DFT results

When Pna21 MgGeN2(010) on P63mc AlN(11-20) is calculated with r2SCAN+rVV10, the interface separation energy is 4.70 J m⁻², the shortest nearest-neighbor distance across the interface is 1.85 angstrom and the interface dipole potential is -0.375 eV.

When BaCdO2 (Pnma) is calculated with r2SCAN+rVV10, the ΔHf is -2.12 eV/atom.